[HSE06] 4H-SiC (#186), S dopant on a C site neighboring a vacancy on the Si sublattice, 4H polytype, charge +1, spin 3/2, on the hexagonal site of Si and the quasi-cubic site of C, about Cs symmetry, nucleus: C with 4 Si at 1.88 to 1.90 Å, 2.91 Å from the atom with the most spin, mean of 2 alike (remark: a state with opposed spins is lower; the ground state is unsure): isotropic ¹³C hyperfine coupling a = 6.29 MHz, axial ¹³C hyperfine coupling b (A∥ = a + 2b) = 1.46 MHz, net spin on the atom (in its Voronoi cell) = 0.039 electrons, net s spin on the atom (in its PAW sphere) = 0.003 electrons, net p spin on the atom (in its PAW sphere) = 0.021 electrons
[DD-r2SCAN] o-HfO2 (#29), F dopant on an O site neighboring a Zr dopant on a Hf site, lowest-energy structure taken separately for each charge (remark: not checked against measurements): relaxation volume (charge +1, Fermi level at the valence band top) = 0.9 Å³, relaxation volume (charge +1, Fermi level at the conduction band bottom) = 2.7 Å³, slope of the formation energy with tensile biaxial strain in the (001) plane (charge +1, Fermi level at the valence band top) = -17 meV/%, slope of the formation energy with tensile strain under uniaxial stress along [100] (charge +1, Fermi level at the valence band top) = -25 meV/%
[HISS] corundum (Al2O3), C dopant on an O site, N↑ − N↓ equivalent to 1 μB at q = +1 and 2 μB at q = 0 (remark: one charge is never the lowest (negative U)): mass-weighted displacement ΔQ between the charge states (+1/0) = 3.96 amu^½ Å, largest displacement of an atom between the charge states (+1/0) = 0.68 Å
[HSE06] α-quartz SiO2, Sn dopant on a Si site neighboring a Zr dopant on a Si site, lowest-energy structure taken separately for each charge (remark: the pair may not be bound; not checked against measurements): relaxation volume (charge 0) = 35.8 Å³, slope of the formation energy with tensile biaxial strain in the (001) plane (charge 0) = -141 meV/%, slope of the formation energy with tensile strain under uniaxial stress along [100] (charge 0, minimum over orientations) = -97 meV/%, slope of the formation energy with tensile strain under uniaxial stress along [100] (charge 0, maximum over orientations) = -34 meV/%
[G0W0@ωB97X-D3(BJ)//ωB97X-D3(BJ)] gaseous MgCp(NEt2), name: (cyclopentadienyl)(diethylamido)magnesium (remark: not checked against measurements): binding energy of occupied level 14 (counted from the highest, with levels of like energy grouped) = 15.6 eV, binding energy of occupied level 15 (counted from the highest, with levels of like energy grouped) = 17.5 eV, binding energy of occupied level 16 (counted from the highest, with levels of like energy grouped) = 18.0 eV, binding energy of occupied level 17 (counted from the highest, with levels of like energy grouped) = 18.7 eV, binding energy of occupied level 18 (counted from the highest, with levels of like energy grouped) = 19.8 eV, binding energy of occupied level 19 (counted from the highest, with levels of like energy grouped) = 22.5 eV
[transition-state theory on HSE06-D3(BJ)//r2SCAN+rVV10] hydroxylated cubic bixbyite In2O3(111) with 3.4 bridging OH groups per nm², reaction O-SnI3* + H2O → O-SnI2(OH)* + HI (co-reactant's ligand exchange; following O-H* + SnI4 → O-SnI3* + HI; the grafted Sn is bonded to one O and one OH of the surface), surface supercell of 1.78 nm² (remark: r2SCAN+rVV10 missed its lab check on barriers; a higher saddle may lie on the way; a lower path may exist; the barrier may be largely the molecule's release from another site; the products lie above the transition state): log10 of the rate of crossing the barrier in s⁻¹ (from the gas at 1 Torr, per free site, 200 °C) = -3.3, log10 of the rate of crossing the barrier in s⁻¹ (from the gas at 1 Torr, per free site, 300 °C) = -2.3, log10 of the rate of crossing the barrier in s⁻¹ (from the gas at 1 Torr, per free site, 400 °C) = -1.5, log10 of the rate constant of crossing the barrier in s⁻¹ (from the adsorbed state, 100 °C) = -6.9, log10 of the rate constant of crossing the barrier in s⁻¹ (from the adsorbed state, 200 °C) = -2.6, log10 of the rate constant of crossing the barrier in s⁻¹ (from the adsorbed state, 300 °C) = 0.2
[harmonic transition-state theory on r2SCAN+rVV10//rev-vdW-DF2] SiH2I2* → SiH2I* + I* step on NiSi(111) with Ni/Si termination and a dmap precoverage of 1.9 nm⁻², 1.54 nm² cell, dmap: 1-dimethylamino-2-propoxide (remark: the same calculation in rev-vdW-DF2 missed its lab check on clean surfaces' barriers; the layer has a lower arrangement that the search missed): log10 of the forward rate constant in s⁻¹ (200 °C) = 9.4, log10 of the forward rate constant in s⁻¹ (300 °C) = 9.9, log10 of the forward rate constant in s⁻¹ (400 °C) = 10.3, log10 of the backward rate constant in s⁻¹ (300 °C, per site at unit coverages) = -2.5, log10 of the reaction probability per collision from the gas (300 °C, if the layer doesn't block it) = 0.0
[r2SCAN on r2SCAN+rVV10 geometries] bare, unpassivated (101) surface of the anatase polymorph of TiO2, Cl atom (bonded to Zr) of intact adsorbed ZrCl4, coverage = 0.86/nm2: Bader charge of Cl (ground state) = -0.58 e, Bader charge of Cl (with the core hole, counting its charge) = 0.10 e, adsorbate's gain of Bader electrons with the core hole (which overstates the charge transfer) = 0.29
[r2SCAN] near-interface Si dangling bond with three O back-bonds at SiO2/Si(110), 4.3 Å into the amorphous SiO2 from interface 2, total charge 0, reaction: Si• + HCl → Si-Cl + H (remark: one path at one site in one model; the start was held apart, and is no minimum; a doubtful saddle; no saddle lies above both ends; more than one step, with one saddle converged; the path dips below its end; only H's modes are counted; not checked against measurements): zero-point correction to the forward barrier (with hydrogen) = 0.000 eV, zero-point correction to the forward barrier (with deuterium) = 0.000 eV, zero-point correction to the reverse barrier (with hydrogen) = 0.131 eV, zero-point correction to the reverse barrier (with deuterium) = 0.093 eV, zero-point correction to the reaction energy (with hydrogen) = -0.131 eV, zero-point correction to the reaction energy (with deuterium) = -0.093 eV
[HSE06-D3(BJ)//r2SCAN+rVV10] clean (110) facet of rutile-structured SnO2, reaction Sn* + 4 Htfac(g) → Sn vacancy holding 4 H + Sn(tfac)4(g) (tfac = trifluoroacetylacetonate) at a top Sn atom (originally bonded to 5 O), cell area 1.29 nm² (remark: r2SCAN+rVV10 missed its lab check on which materials etch; sensitive to the slab's thickness): overall reaction energy per atom removed = -1.09 eV
[r2SCAN on HSE06 geometries] sinoite (Si2N2O), Cr dopant on a Si site, charge +1, spin 1/2, about C1 symmetry, nucleus: Si with 1 O at 1.61 Å and 3 N at 1.70 to 1.77 Å, 3.0 Å from the atom with the most spin (remark: the isotropic part lacks core polarization): isotropic ²⁹Si hyperfine coupling a = -29.0 MHz, axial ²⁹Si hyperfine coupling b (A∥ = a + 2b) = -2.29 MHz
[LAK ΔSCF on r2SCAN geometries] amorphous indium gallium zinc oxide with an atomic ratio of In:Ga:Zn = 10:1:1, In atom (with a share of the trapped electrons; neighbours O at 2.12, 2.12 and 2.14 Å; nearest metal Ga at 2.69 Å; 2.64 Å from the defect) at interstitial H (charge -1; as a hydroxyl; nearest metals In at 2.6 Å, In at 2.6 Å, In at 2.8 Å, In at 2.9 Å and Zn at 2.9 Å) (remark: not checked against measurements; a learned potential made the glass; metals trap two of the electrons, and in HSE06 such forms are almost never as stable as charge +1; includes a lasting rearrangement of the glass; without the cell's charged background, about 0.2 eV higher per unit of positive charge): core-level In 3d binding-energy shift (relative to its element's mean in the defect-free film) = -0.29 eV
[r2SCAN ΔSCF on r2SCAN+rVV10 geometries] Ru(0001)-p(2×2)-O (θ = 1/4, hcp sites), C atom (bonded to H, 2 C and Hf; one of 5 alike) of intact adsorbed HfCp(NMe2)3, coverage = 0.99/nm2 (remark: not checked against measurements): core-level C 1s binding-energy shift (relative to C bonded to H, 2 C and Hf in gaseous HfCp(NMe2)3, after adding the adsorbate-free surface's work function) = -0.13 eV
[ωB97M-V/C-PCM//B3LYP-D4] the aqueous cleavage of the Ge-N bond of GeF3-NH2 (a cluster model of the oxidised surface of a nitride of Ge) by H2O2 (keeping its O-O bond), 3 further explicit waters, etchant at 1 mol/L, associative path (remark: this method missed its lab check; the change with temperature is unreliable): log10 of the Eyring rate per bond in s⁻¹ (80 °C, 1 mol/L of etchant) = -0.2
[r2SCAN] amorphous indium zinc oxide with an atomic In:Zn ratio of 2:1, O atom (bonded to 3 In and 1 Zn; 3.17 Å from the defect) at an O vacancy holding one H (charge -1; as H on metal; the missing O was bonded to 2 In and 2 Zn; nearest metals Zn at 2.1 Å, Zn at 2.2 Å, In at 2.5 Å, In at 2.5 Å and In at 3.2 Å) (remark: not checked against measurements; a learned potential made the glass; the structure isn't a minimum in HSE06; it may ionize in a larger cell; metals trap two of the electrons, and in HSE06 such forms are almost never as stable as charge +1; includes a lasting rearrangement of the glass; without the cell's charged background, about 0.2 eV higher per unit of positive charge; with the core hole its sign may differ): initial-state O 1s binding-energy shift (relative to its element's mean in the defect-free film) = 0.26 eV, initial-state O 1s binding-energy shift (relative to the same atom without the defect) = -0.08 eV
[DD-PBE0 on HSE06 geometries] MgO (Fm-3m), B on Mg's site next to F on O's site, charge +1, spin 1/2, about Cs symmetry: net spin on all the B atoms = 0.66 electrons, net spin on all the F atoms = 0.05 electrons, net spin on all the Mg atoms = 0.04 electrons, net spin on all the O atoms = 0.25 electrons
[RPBE//r2SCAN+rVV10] Si(100)-(2×1):Cl with one Cl on each dimer atom, etch step Cl(g) → Cl (on the site's own Si), with the surface's P-Si and Si-Cl parted, and Si-Cl formed (the first reaction of Cl• near the Si-Si dimer bond of (*Si)2(*SiCl)SiCl; doped with P; P in place of a subsurface Si, two bonds from the site), cell area 1.18 nm² (remark: not checked against measurements; without the halogen atom's spin-orbit coupling): reaction energy (from the separated reactants to the product) = -2.45 eV
[LAK on r2SCAN geometries] amorphous indium gallium oxide with an atomic In:Ga ratio of 1:2, Ga atom (neighbours O at 1.83, 1.89 and 1.90 Å; H at 1.57 Å; nearest metal Ga at 3.12 Å; 1.57 Å from the defect) at interstitial H (charge -1; as H on metal; nearest metals Ga at 1.6 Å, Ga at 2.2 Å, Ga at 2.6 Å, In at 2.8 Å and Ga at 3.1 Å) (remark: such values missed their lab check; a learned potential made the glass; usually not the lowest form at this charge): quadrupole coupling C_Q of ⁷¹Ga = 18.6 MHz, field-gradient asymmetry η = 0.13
[r2SCAN] InSb (F-43m) at a substitutional Ge doping level of 4.5×10²⁰ cm⁻³ (Sb-site dopant fraction x = 3.12%), ordered neutral dopants, lattice constants fixed at pristine r2SCAN+rVV10 values (remark: the same calculation in HSE06 missed its lab check): change from spin-orbit coupling in the optical effective mass (undoped host with as many holes in rigid bands) = 25 %
[PBEsol on HSE06 geometries] GaP, Mg dopant on a Ga site neighboring an O dopant on a P site, charge -1, spin 1/2, about Cs symmetry, nucleus: Ga with 4 P at 2.35 to 2.36 Å, 3.87 Å from the atom with the most spin, mean of 2 alike (remark: the isotropic part lacks core polarization): isotropic ⁶⁹Ga hyperfine coupling a = 142 MHz, axial ⁶⁹Ga hyperfine coupling b (A∥ = a + 2b) = 5.42 MHz
[transition-state theory on RPBE//r2SCAN+rVV10] clean Ge(001)-2×1, reaction B2H6(g) → BH3* + BH3* (dissociative adsorption; the two halves go to neighbouring atoms of two dimers in one row) at whichever two nearby dimer atoms give the lowest path (bare Ge and bare Ge), 2.56 nm² cell (remark: r2SCAN+rVV10 missed its lab check on barriers): log10 of the rate of crossing the barrier in s⁻¹ (from the gas at 1 Torr, per free site, 300 °C) = -6.9, log10 of the rate of crossing the barrier in s⁻¹ (from the gas at 1 Torr, per free site, 400 °C) = -5.4, log10 of the rate of crossing the barrier in s⁻¹ (from the gas at 1 Torr, per free site, 500 °C) = -4.3
[PBEsol on HSE06 geometries] C (Fd-3m), Sn on C's site next to a vacancy of C, charge 0, spin 1, about D3d symmetry, nucleus: Sn with 6 C at 2.09 Å, part of the defect, 2.09 Å from the atom with the most spin: net spin on the atom (in its Voronoi cell) = 0.040 electrons
[r2SCAN+rVV10] SrTiO3 in non-crystalline form, reaction Ti-O + H2 → Ti-H + H-O of one molecule with one Ti-O bond, at one 1.79 Å bond chosen for a low-energy saddle point, where the Ti under attack has 5 O neighbours and the leaving O has 1 Ti and 3 Sr, its other bonds lying at 108°, 119° and 131° to this one (remark: this method missed its lab check on reaction energies; a learned potential made the glass; other bonds change too; the search is unsure in glasses with a metal; reducing the cations instead may be far more favourable; the attacked bond doesn't fully break): reaction energy (from the free gas and the empty glass, negative if favourable) = 0.26 eV
[r2SCAN] InAs (F-43m) with Sn on 3.12% of the As sites (5.6×10²⁰ cm⁻³), periodic array of neutral dopants, at the undoped r2SCAN+rVV10 lattice, no spin-orbit coupling (remark: the same calculation in HSE06 missed its lab check; the mass is rough, as the band is strongly mixed): optical effective mass of the holes = 0.469 m_e, unscreened plasma energy = 1.28 eV